Relaxed structures from a DFT study of a Ge vacancy near the interface of SiO2 on Ge(001)

They can include metastable forms and reference structures, such as a clean host or a free molecule. Learned potentials proposed many of the starting structures, and made any amorphous part.

A periodic cell (Ge95H4O71Si30, charge -4), relaxed in r2SCAN:
200
Lattice="11.3532 0 0 0 11.3532 0 -0.0758 -0.4005 28.642" pbc="T T T"
O 0.131 5.643 0.312
O 5.712 11.215 0.38
Ge 9.893 10.104 0.691
Ge 7.052 6.911 0.78
Ge 10.379 4.37 0.886
Ge 6.756 1.138 1.04
Ge 3.736 3.673 1.09
Ge 4.605 10.045 1.114
Ge 2.091 1.831 1.159
Ge 1.223 6.759 1.171
Ge 8.525 5.468 2.129
Ge 11.227 8.533 2.177
Ge 0.121 2.708 2.319
Ge 5.755 8.318 2.345
Ge 8.51 11.287 2.286
Ge 5.546 2.713 2.418
Ge 2.927 11.264 2.421
Ge 2.789 5.441 2.478
Ge 9.899 6.974 3.627
Ge 9.971 1.306 3.713
Ge 7.129 4.113 3.686
Ge 1.394 9.796 3.685
Ge 4.285 6.916 3.759
Ge 7.189 9.761 3.759
Ge 4.313 1.23 3.934
Ge 1.4 4.071 3.928
Ge 8.502 2.664 5.136
Ge 2.785 8.322 5.114
Ge 11.336 11.171 5.143
Ge 5.691 5.474 5.158
Ge 11.277 5.538 5.166
Ge 8.535 8.296 5.173
Ge 5.728 11.116 5.235
Ge 2.833 2.62 5.293
Ge 1.383 1.189 6.642
Ge 7.136 1.224 6.624
Ge 4.294 4.055 6.637
Ge 9.896 4.088 6.598
Ge 1.395 6.912 6.6
Ge 7.088 6.892 6.602
Ge 4.218 9.712 6.585
Ge 9.954 9.719 6.599
Ge 11.305 2.632 8.009
Ge 2.805 5.445 7.995
Ge 8.469 5.451 8.041
Ge 5.623 8.277 7.994
Ge 2.789 11.093 8.04
Ge 8.516 11.113 8.019
Ge 5.67 2.589 8.057
Ge 11.328 8.289 8.053
Ge 9.922 1.193 9.441
Ge 1.417 4.002 9.447
Ge 4.216 6.858 9.425
Ge 7.041 9.704 9.415
Ge 4.22 1.157 9.465
Ge 7.088 4.021 9.494
Ge 9.904 6.846 9.48
Ge 1.38 9.693 9.509
Ge 8.431 8.273 10.837
Ge 2.796 2.55 10.904
Ge 8.499 2.551 10.898
Ge -0.018 5.383 10.87
Ge 5.609 5.435 10.853
Ge 2.812 8.234 10.883
Ge 5.594 11.042 10.88
Ge -0.017 11.178 10.896
Ge 9.835 9.75 12.212
Ge 7.015 1.138 12.278
Ge 10.015 3.897 12.331
Ge 4.266 3.973 12.289
Ge 1.4 6.788 12.308
Ge 7.018 6.864 12.282
Ge 1.478 1.093 12.423
Ge 4.151 9.668 12.356
Ge 8.531 5.4 13.528
Ge -0.03 8.375 13.537
Ge 5.653 2.542 13.743
Ge 8.356 11.054 13.72
Ge 2.776 5.248 13.761
Ge 5.559 8.234 13.765
Ge 3.04 -0.119 13.937
Ge 0.057 2.464 13.902
Ge 9.9 6.893 14.812
Ge 7.213 4.013 14.988
Ge 4.119 6.76 15.141
Ge 1.439 9.652 15.065
Ge 9.843 1.021 15.173
Ge 6.81 9.796 15.219
Ge 1.446 3.872 15.547
Ge 3.952 2.15 15.567
Ge 0.348 6.025 16.215
Ge 5.502 5.098 16.312
Ge 2.203 7.711 16.339
Ge 8.556 8.347 16.273
Ge 8.897 2.897 16.376
Ge 5.303 0.182 16.5
O 4.482 3.673 16.543
H 10.055 3.886 16.523
Ge 10.999 10.614 16.453
O 9.932 9.267 16.895
O 1.805 3.166 17.293
O 6.666 0.884 17.471
O 10.739 6.052 17.758
O 8.032 7.5 17.759
H 2.481 8.048 17.806
O 4.41 10.616 17.818
O 6.073 5.685 17.938
O 5.508 8.238 17.997
O 8.532 2.588 18.109
O -0.049 11.052 18.175
Si 6.62 7.126 18.424
Si 7.163 1.903 18.607
Si 2.185 3.74 18.746
Si 4.991 9.521 18.834
O 1.531 5.208 18.929
O 6.106 3.053 18.963
O 3.725 4.012 19.167
Si 0.108 5.911 19.176
O 8.816 10.442 19.224
Si 10.377 10.85 19.466
O 6.227 10.082 19.701
O 0.447 7.368 19.795
O 1.641 2.746 19.947
O 3.895 9.002 19.91
O 7.363 1.098 20.006
Si 5.085 3.741 19.959
O 6.786 7.223 20.067
Si 7.544 10.856 20.134
O 10.546 5.02 20.165
O 10.397 0.903 20.261
O 10.914 9.739 20.511
O 5.645 5.064 20.672
Si 0.37 8.454 20.967
Si 6.756 6.072 21.205
O 4.824 2.819 21.278
O 9.191 3.001 21.266
Si 9.568 4.571 21.349
O 8.219 5.416 21.268
Si 3.357 8.47 21.317
O 3.326 6.841 21.39
Si 1.521 3.066 21.528
O 1.828 8.969 21.457
Si 10.166 1.748 21.59
O 1.627 4.699 21.667
O 7.796 10.555 21.711
O 0.199 2.379 22.106
O 11.047 7.709 22.246
Si 2.652 5.739 22.375
O 2.658 2.482 22.529
O 4.245 9.053 22.546
Si 4.095 3.214 22.666
O 6.392 6.512 22.743
O 9.604 0.797 22.78
O 10.346 4.786 22.761
Si 8.162 0.109 22.997
O 3.834 4.798 22.965
O 7.133 1.338 23.233
O 4.856 0.136 23.423
O 1.808 6.567 23.489
Si 0.416 7.4 23.664
Si 4.422 9.997 23.846
O 4.968 2.696 23.907
Si 5.758 1.307 24.071
Si 9.921 5.22 24.249
O 8.334 5.444 24.161
Si 7.078 6.438 24.223
O 0.712 8.833 24.325
O 8.065 10.482 24.277
O 10.754 6.563 24.598
O 7.651 7.905 24.566
O 3.005 10.151 24.584
O 5.606 9.459 24.821
Si 7.21 9.368 25.083
Si 1.753 9.496 25.349
O 10.211 4.123 25.399
O 6.171 5.879 25.462
O 6.064 1.082 25.649
O 8.311 2.424 26.034
O 0.951 10.606 26.207
O 2.342 8.322 26.288
Si 9.216 3.654 26.6
H 9.75 8.14 26.605
O 7.626 9.5 26.643
Si 6.844 2.085 26.668
O 6.004 3.49 26.68
Si 6.56 5.015 26.813
O 8.187 4.881 26.935
Si 8.698 8.622 27.532
Si 0.888 10.855 27.819
O 9.984 3.214 27.934
Si 2.54 8.35 27.894
O 1.749 0.832 28.115
O 7.098 1.498 28.124
O 5.974 5.659 28.177
O 7.961 7.386 28.228
O 4.034 8.815 28.249
H 4.02 3.609 28.289
O 10.773 -0.359 28.458
O 2.168 6.903 28.454
O 1.524 9.494 28.484

A periodic cell (Ge95H4O71Si30, charge -3, net moment 1 μB), relaxed in r2SCAN:
200
Lattice="11.3532 0 0 0 11.3532 0 -0.0758 -0.4005 28.642" pbc="T T T"
O 0.077 5.626 0.344
O 5.695 11.167 0.392
Ge 9.876 10.069 0.683
Ge 6.987 6.868 0.801
Ge 10.332 4.34 0.892
Ge 6.729 1.106 1.032
Ge 3.711 3.649 1.096
Ge 4.575 10.007 1.12
Ge 2.065 1.809 1.163
Ge 1.194 6.736 1.171
Ge 8.494 5.45 2.148
Ge 11.219 8.518 2.186
Ge 0.099 2.694 2.326
Ge 8.491 11.263 2.28
Ge 5.525 2.686 2.413
Ge 5.723 8.294 2.372
Ge 2.911 11.247 2.427
Ge 2.766 5.422 2.476
Ge 9.877 6.964 3.628
Ge 9.952 1.282 3.707
Ge 7.102 4.084 3.686
Ge 1.383 9.78 3.692
Ge 4.255 6.889 3.768
Ge 7.169 9.745 3.759
Ge 4.293 1.215 3.936
Ge 1.379 4.058 3.928
Ge 8.502 2.66 5.136
Ge 2.786 8.322 5.129
Ge 11.336 11.171 5.148
Ge 5.687 5.467 5.163
Ge 11.271 5.543 5.167
Ge 8.53 8.299 5.177
Ge 5.724 11.115 5.237
Ge 2.824 2.618 5.292
Ge 1.381 1.191 6.645
Ge 7.133 1.222 6.62
Ge 4.287 4.051 6.634
Ge 9.891 4.089 6.592
Ge 1.391 6.91 6.602
Ge 7.084 6.893 6.599
Ge 4.219 9.712 6.59
Ge 9.951 9.721 6.598
Ge 11.314 2.647 8.009
Ge 2.82 5.459 8.001
Ge 8.475 5.462 8.038
Ge 5.634 8.287 7.999
Ge 2.799 11.106 8.043
Ge 8.527 11.129 8.021
Ge 5.681 2.602 8.056
Ge -0.013 8.306 8.055
Ge 9.932 1.21 9.44
Ge 1.429 4.017 9.446
Ge 4.229 6.874 9.43
Ge 7.054 9.717 9.414
Ge 4.233 1.169 9.461
Ge 7.096 4.035 9.491
Ge 9.913 6.857 9.471
Ge 1.393 9.707 9.509
Ge 8.457 8.296 10.838
Ge 0.001 -0.151 10.894
Ge 2.819 2.573 10.902
Ge 8.515 2.575 10.894
Ge 0.004 5.41 10.869
Ge 5.628 5.455 10.855
Ge 2.831 8.257 10.886
Ge 5.616 11.065 10.879
Ge 9.858 9.771 12.212
Ge 7.035 1.161 12.275
Ge 10.03 3.923 12.322
Ge 4.286 3.993 12.29
Ge 1.422 6.811 12.309
Ge 7.041 6.883 12.278
Ge 1.497 1.115 12.418
Ge 4.172 9.693 12.355
Ge 8.557 5.425 13.531
Ge -0.004 8.4 13.539
Ge 5.677 2.563 13.742
Ge 8.381 11.081 13.717
Ge 2.799 5.273 13.76
Ge 5.588 8.264 13.759
Ge 3.062 -0.091 13.934
Ge 0.079 2.498 13.892
Ge 9.927 6.918 14.813
Ge 7.239 4.031 14.987
Ge 4.146 6.787 15.129
Ge 1.463 9.68 15.066
Ge 9.867 1.051 15.162
Ge 6.836 9.824 15.218
Ge 1.459 3.892 15.548
Ge 3.972 2.18 15.567
Ge 0.378 6.054 16.218
Ge 5.53 5.13 16.301
Ge 2.237 7.74 16.338
Ge 8.583 8.376 16.27
Ge 8.922 2.918 16.38
Ge 5.314 0.204 16.512
O 4.49 3.715 16.519
H 10.077 3.91 16.525
Ge 11.025 10.651 16.453
O 9.966 9.293 16.876
O 1.813 3.148 17.269
O 6.677 0.916 17.466
O 10.761 6.07 17.749
O 8.059 7.53 17.751
H 2.519 8.072 17.804
O 4.425 10.628 17.82
O 6.105 5.713 17.918
O 5.532 8.259 18
O 8.559 2.594 18.105
O -0.045 11.092 18.171
Si 6.649 7.15 18.421
Si 7.182 1.926 18.61
Si 2.181 3.711 18.735
Si 5.002 9.534 18.844
O 1.53 5.18 18.909
O 6.14 3.092 18.957
O 3.724 3.959 19.149
Si 0.118 5.9 19.174
O 8.815 10.466 19.204
Si 10.38 10.852 19.459
O 6.231 10.102 19.715
O 0.486 7.342 19.802
O 1.621 2.728 19.933
Si 5.092 3.752 19.949
O 3.904 9.006 19.913
O 7.368 1.116 20.005
O 6.827 7.232 20.06
Si 7.555 10.875 20.135
O 10.53 5.022 20.151
O 10.415 0.877 20.295
O 10.904 9.703 20.463
O 5.599 5.116 20.625
Si 0.374 8.444 20.957
Si 6.748 6.069 21.186
O 4.875 2.843 21.282
O 9.209 2.98 21.263
Si 9.559 4.554 21.337
O 8.186 5.363 21.254
Si 3.35 8.474 21.317
O 3.312 6.846 21.387
O 1.824 8.982 21.45
Si 1.528 3.054 21.517
Si 10.183 1.735 21.614
O 1.632 4.688 21.649
O 7.823 10.567 21.707
O 0.215 2.372 22.124
O 11.042 7.709 22.237
Si 2.646 5.734 22.366
O 2.686 2.472 22.493
O 4.23 9.05 22.555
Si 4.111 3.219 22.657
O 6.383 6.501 22.726
O 9.611 0.801 22.815
O 10.332 4.785 22.751
Si 8.169 0.105 23.01
O 3.832 4.8 22.959
O 7.129 1.325 23.244
O 4.841 0.132 23.428
O 1.792 6.551 23.482
Si 0.404 7.39 23.655
O 4.969 2.695 23.907
Si 4.408 9.995 23.854
Si 5.748 1.3 24.072
Si 9.905 5.214 24.239
O 8.316 5.427 24.157
Si 7.06 6.422 24.208
O 0.705 8.82 24.324
O 8.06 10.466 24.283
O 10.736 6.558 24.588
O 7.632 7.888 24.556
O 2.995 10.146 24.605
O 5.595 9.455 24.827
Si 7.199 9.35 25.077
O 10.189 4.124 25.402
O 6.15 5.863 25.449
Si 1.74 9.479 25.353
O 6.044 1.072 25.653
O 8.284 2.424 26.041
O 0.926 10.573 26.226
O 2.329 8.302 26.291
Si 9.189 3.657 26.596
H 9.695 8.018 26.625
O 7.616 9.455 26.644
Si 6.82 2.074 26.67
O 5.979 3.479 26.696
Si 6.532 5.006 26.802
O 8.159 4.884 26.943
Si 8.671 8.572 27.539
Si 0.88 10.824 27.834
O 9.949 3.205 27.936
Si 2.52 8.314 27.894
O 1.736 0.807 28.124
O 7.071 1.476 28.127
O 5.935 5.66 28.162
H 3.988 3.581 28.294
O 7.928 7.407 28.34
O 4.018 8.753 28.27
O 2.124 6.867 28.445
O 10.78 -0.384 28.511
O 1.523 9.467 28.5

A periodic cell (Ge95H4O71Si30, charge -2), relaxed in r2SCAN:
200
Lattice="11.3532 0 0 0 11.3532 0 -0.0758 -0.4005 28.642" pbc="T T T"
O 0.026 5.614 0.377
O 5.677 11.127 0.404
Ge 9.867 10.041 0.667
Ge 6.932 6.838 0.824
Ge 10.289 4.314 0.896
Ge 6.704 1.078 1.024
Ge 3.688 3.627 1.104
Ge 4.547 9.973 1.124
Ge 2.041 1.79 1.169
Ge 1.167 6.716 1.173
Ge 8.465 5.434 2.166
Ge 11.21 8.505 2.194
Ge 0.077 2.682 2.332
Ge 8.472 11.238 2.269
Ge 5.504 2.661 2.411
Ge 5.687 8.271 2.396
Ge 2.894 11.231 2.431
Ge 2.745 5.406 2.473
Ge 9.857 6.956 3.63
Ge 9.931 1.259 3.697
Ge 7.074 4.061 3.688
Ge 1.369 9.767 3.696
Ge 4.223 6.866 3.778
Ge 7.147 9.732 3.756
Ge 4.272 1.201 3.936
Ge 1.357 4.048 3.927
Ge 8.499 2.655 5.134
Ge 2.781 8.322 5.142
Ge 5.681 5.463 5.17
Ge 11.262 5.55 5.166
Ge 8.521 8.305 5.179
Ge 5.719 11.114 5.237
Ge 11.332 11.174 5.152
Ge 2.814 2.619 5.293
Ge 1.375 1.195 6.647
Ge 7.128 1.22 6.615
Ge 4.279 4.05 6.634
Ge 9.884 4.09 6.585
Ge 1.381 6.911 6.604
Ge 7.078 6.896 6.596
Ge 4.218 9.713 6.593
Ge 9.944 9.725 6.596
Ge 11.32 2.664 8.009
Ge 2.829 5.475 8.007
Ge 8.478 5.473 8.034
Ge 5.641 8.297 8.002
Ge 2.806 11.12 8.044
Ge 8.534 11.145 8.023
Ge 5.689 2.616 8.055
Ge -0.007 8.323 8.057
Ge 9.938 1.228 9.438
Ge 1.436 4.032 9.445
Ge 4.236 6.89 9.434
Ge 7.063 9.729 9.412
Ge 4.241 1.182 9.458
Ge 7.101 4.05 9.488
Ge 9.918 6.869 9.463
Ge 1.4 9.722 9.51
Ge 8.474 8.316 10.837
Ge 0.014 -0.129 10.892
Ge 2.836 2.594 10.9
Ge 8.526 2.597 10.891
Ge 0.02 5.436 10.868
Ge 5.641 5.473 10.856
Ge 2.843 8.279 10.887
Ge 5.631 11.086 10.878
Ge 9.875 9.791 12.212
Ge 7.05 1.182 12.273
Ge 10.04 3.948 12.314
Ge 4.301 4.013 12.29
Ge 1.436 6.834 12.31
Ge 7.056 6.9 12.274
Ge 1.509 1.137 12.414
Ge 4.186 9.715 12.353
Ge 8.574 5.447 13.534
Ge 0.013 8.423 13.542
Ge 5.694 2.583 13.74
Ge 8.396 11.104 13.713
Ge 2.812 5.292 13.757
Ge 5.608 8.289 13.752
Ge 3.074 -0.066 13.932
Ge 0.093 2.528 13.883
Ge 9.945 6.939 14.814
Ge 7.257 4.048 14.985
Ge 4.164 6.809 15.117
Ge 1.479 9.704 15.068
Ge 9.882 1.076 15.152
Ge 6.851 9.847 15.214
Ge 3.987 2.207 15.566
Ge 1.465 3.91 15.552
Ge 0.398 6.078 16.221
Ge 5.549 5.156 16.29
Ge 2.261 7.763 16.336
Ge 8.599 8.401 16.269
Ge 8.94 2.938 16.382
Ge 5.322 0.224 16.524
O 4.494 3.749 16.5
H 10.094 3.932 16.525
Ge 11.041 10.683 16.453
O 9.987 9.317 16.859
O 1.819 3.136 17.25
O 6.689 0.94 17.457
O 10.776 6.087 17.743
O 8.075 7.554 17.743
H 2.549 8.092 17.8
O 4.437 10.642 17.822
O 6.125 5.735 17.9
O 5.547 8.279 17.998
O 8.576 2.603 18.101
O -0.047 -0.226 18.167
Si 6.666 7.17 18.416
Si 7.195 1.943 18.61
Si 2.175 3.691 18.727
O 6.158 3.116 18.948
O 1.529 5.162 18.889
Si 5.01 9.545 18.852
O 3.721 3.917 19.139
Si 0.125 5.893 19.174
O 8.814 10.482 19.194
Si 10.381 10.855 19.455
O 6.235 10.117 19.724
O 0.516 7.324 19.808
O 1.599 2.716 19.921
Si 5.096 3.757 19.94
O 3.91 9.009 19.913
O 7.371 1.13 20.002
O 10.52 5.024 20.139
O 6.849 7.239 20.053
Si 7.562 10.889 20.139
O 10.426 0.859 20.321
O 10.904 9.68 20.424
O 5.571 5.147 20.586
Si 0.379 8.438 20.948
O 8.165 5.332 21.237
Si 6.739 6.065 21.167
O 4.911 2.861 21.286
O 9.218 2.968 21.258
Si 9.551 4.545 21.326
Si 3.346 8.478 21.317
O 3.302 6.85 21.384
O 1.821 8.991 21.446
Si 1.529 3.048 21.508
Si 10.191 1.729 21.633
O 1.632 4.683 21.634
O 7.837 10.579 21.708
O 0.224 2.37 22.136
O 11.035 7.714 22.227
Si 2.639 5.733 22.358
O 2.703 2.467 22.462
Si 4.119 3.225 22.649
O 4.221 9.05 22.561
O 10.319 4.785 22.742
O 6.371 6.488 22.709
O 9.611 0.809 22.84
Si 8.17 0.106 23.023
O 3.827 4.802 22.954
O 7.122 1.317 23.258
O 4.825 0.131 23.435
O 1.776 6.542 23.474
Si 0.392 7.385 23.646
O 4.963 2.697 23.908
Si 4.396 9.992 23.86
Si 5.735 1.298 24.074
Si 9.889 5.211 24.23
O 8.298 5.413 24.152
Si 7.044 6.41 24.19
O 0.694 8.811 24.324
O 8.055 10.458 24.292
O 7.617 7.875 24.536
O 10.716 6.558 24.578
O 2.986 10.139 24.621
O 5.586 9.452 24.832
Si 7.189 9.334 25.069
O 10.169 4.129 25.405
O 6.132 5.855 25.437
Si 1.728 9.465 25.355
O 6.021 1.071 25.66
O 8.257 2.432 26.047
O 0.905 10.547 26.243
O 2.314 8.284 26.294
Si 9.164 3.665 26.593
H 9.626 7.878 26.649
O 7.606 9.408 26.643
Si 6.796 2.072 26.674
O 5.957 3.478 26.717
Si 6.509 5.007 26.792
O 8.137 4.896 26.952
Si 8.644 8.524 27.546
Si 0.876 10.802 27.847
O 9.917 3.2 27.938
Si 2.5 8.283 27.893
O 1.73 0.788 28.132
O 7.045 1.461 28.131
O 5.908 5.679 28.145
H 3.959 3.554 28.301
O 4.003 8.7 28.287
O 2.084 6.838 28.438
O 7.898 7.46 28.478
O 1.521 9.445 28.515
O 10.791 -0.398 28.561

A periodic cell (Ge95H4O71Si30, charge +3, net moment 1 μB), relaxed in r2SCAN:
200
Lattice="11.3532 0 0 0 11.3532 0 -0.0758 -0.4005 28.642" pbc="T T T"
O 8.084 7.953 0.083
O 0.024 5.637 0.399
O 5.654 11.166 0.429
Ge 9.895 10.082 0.566
Ge 6.916 6.857 0.806
Ge 10.277 4.338 0.857
Ge 6.704 1.112 0.999
Ge 2.066 1.828 1.115
Ge 3.718 3.68 1.07
Ge 4.545 9.992 1.116
Ge 1.171 6.751 1.151
Ge 8.454 5.46 2.193
Ge 11.196 8.551 2.171
Ge 8.491 11.239 2.23
Ge 0.083 2.697 2.319
Ge 5.507 2.704 2.417
Ge 5.688 8.285 2.428
Ge 2.878 11.27 2.442
Ge 2.759 5.436 2.465
Ge 9.85 7.008 3.602
Ge 9.92 1.284 3.662
Ge 7.071 4.091 3.694
Ge 1.354 9.793 3.677
Ge 7.152 9.773 3.727
Ge 4.209 6.901 3.781
Ge 4.269 1.248 3.919
Ge 1.349 4.088 3.894
Ge 8.504 2.685 5.142
Ge 5.673 5.499 5.19
Ge 11.255 5.601 5.171
Ge 8.524 8.349 5.201
Ge 2.772 8.371 5.156
Ge 5.72 11.156 5.247
Ge 11.329 11.219 5.153
Ge 2.816 2.68 5.31
Ge 1.384 1.235 6.629
Ge 7.125 1.266 6.616
Ge 9.885 4.134 6.574
Ge 7.075 6.934 6.591
Ge 1.371 6.965 6.606
Ge 4.221 9.753 6.588
Ge 9.942 9.783 6.601
Ge 4.269 4.115 6.658
Ge -0.009 2.721 8
Ge 8.481 5.52 8.047
Ge 5.646 8.346 8.019
Ge 5.686 2.664 8.074
Ge 2.823 5.557 8.053
Ge -0.012 8.378 8.084
Ge 2.809 11.161 8.057
Ge 8.529 11.198 8.053
Ge 9.97 1.292 9.415
Ge 1.431 4.093 9.447
Ge 7.06 9.767 9.426
Ge 4.232 1.232 9.455
Ge 7.094 4.105 9.491
Ge 9.907 6.926 9.468
Ge 4.237 6.986 9.482
Ge 1.407 9.775 9.531
Ge 0.004 -0.076 10.915
Ge 2.839 2.66 10.906
Ge 8.579 2.672 10.872
Ge 0.015 5.506 10.876
Ge 5.64 5.534 10.894
Ge 8.471 8.365 10.875
Ge 5.629 11.146 10.89
Ge 2.842 8.379 10.994
Ge 7.133 1.208 12.183
Ge 9.886 9.841 12.233
Ge 10.025 4.045 12.319
Ge 4.271 4.078 12.305
Ge 1.445 6.855 12.337
Ge 7.031 6.969 12.309
Ge 1.439 1.286 12.404
Ge 4.205 9.862 12.466
Ge 5.893 2.718 13.592
Ge 8.577 5.538 13.598
Ge 0.058 8.495 13.566
Ge 8.392 11.142 13.741
Ge 2.759 5.286 13.836
Ge 5.561 8.301 13.834
Ge 0.02 2.634 13.927
Ge 2.889 0.094 14.02
Ge 9.989 7.024 14.844
Ge 7.322 4.082 15.048
Ge 9.836 1.152 15.158
Ge 4.094 6.805 15.164
Ge 1.447 9.759 15.185
Ge 6.908 9.799 15.218
Ge 4.503 1.854 15.375
Ge 1.301 4.03 15.635
O 4.385 3.475 16.236
Ge 5.41 4.99 16.27
Ge 8.604 8.371 16.305
Ge 0.339 6.216 16.37
Ge 2.262 7.817 16.483
Ge 10.934 10.741 16.544
Ge 8.983 2.981 16.557
Ge 5.599 0.052 16.664
H 10.124 3.992 16.68
O 9.905 9.37 16.959
O 1.831 3.037 17.083
O 6.938 0.874 17.466
O 7.982 7.327 17.575
O 5.949 5.633 17.841
O 10.724 6.241 17.861
H 2.595 8.175 17.926
O 4.575 10.642 17.903
O 5.56 8.247 18.001
O 11.172 -0.031 18.178
O 8.606 2.639 18.245
Si 6.598 7.044 18.364
Si 2.141 3.56 18.627
Si 7.232 1.897 18.701
O 1.403 4.992 18.681
O 6.084 3.001 18.844
Si 5.066 9.481 18.944
O 3.696 3.84 18.956
Si 0.108 5.781 19.239
O 8.799 10.462 19.282
Si 10.377 10.788 19.499
O 1.596 2.605 19.834
O 6.278 10.011 19.844
Si 5.032 3.684 19.852
O 3.893 8.973 19.908
O 0.689 7.068 19.995
O 6.878 7.094 19.967
O 7.313 1.079 20.078
O 10.463 4.86 20.09
O 11.016 9.438 20.062
Si 7.572 10.845 20.269
O 5.501 5.087 20.467
O 10.512 0.62 20.556
Si 0.419 8.35 20.93
Si 6.705 5.933 21.102
O 4.854 2.812 21.197
O 8.083 5.117 21.158
O 9.225 2.805 21.271
Si 9.502 4.395 21.304
Si 3.346 8.452 21.34
Si 1.544 2.985 21.435
O 3.324 6.829 21.369
O 1.67 4.625 21.466
O 1.82 8.97 21.456
Si 10.232 1.632 21.758
O 7.901 10.577 21.821
O 0.247 2.37 22.13
O 10.957 7.807 22.219
Si 2.607 5.69 22.28
O 2.704 2.405 22.397
Si 4.102 3.188 22.594
O 6.342 6.397 22.622
O 4.24 9.04 22.551
O 10.274 4.739 22.692
O 3.784 4.758 22.896
O 9.661 0.789 23.02
Si 8.207 0.097 23.158
O 7.157 1.311 23.329
O 4.854 0.118 23.423
O 1.674 6.477 23.352
Si 0.336 7.375 23.605
O 4.98 2.697 23.839
Si 4.391 9.991 23.85
Si 5.732 1.299 24.076
O 8.255 5.368 24.105
Si 7.008 6.375 24.11
Si 9.85 5.187 24.179
O 0.696 8.757 24.341
O 7.564 7.856 24.417
O 8.041 10.444 24.414
O 10.65 6.547 24.52
O 2.961 10.154 24.57
O 5.545 9.435 24.856
Si 7.143 9.268 25.063
Si 1.734 9.46 25.325
O 10.142 4.13 25.377
O 6.1 5.86 25.38
O 5.954 1.117 25.682
O 8.208 2.47 26.049
O 0.91 10.54 26.228
O 2.366 8.315 26.286
Si 9.131 3.701 26.56
Si 6.747 2.119 26.668
Si 6.492 5.054 26.743
H 9.582 7.691 26.675
O 7.532 9.219 26.655
O 5.922 3.532 26.76
O 8.12 4.948 26.935
Si 8.643 8.437 27.532
Si 0.915 10.823 27.814
O 9.88 3.24 27.924
Si 2.523 8.305 27.876
O 1.772 0.816 28.104
O 7.019 1.51 28.136
O 5.921 5.808 28.084
H 4.014 3.635 28.282
O 4.03 8.678 28.32
O 2.075 6.865 28.428
O 1.568 9.483 28.516
O 10.848 -0.346 28.576
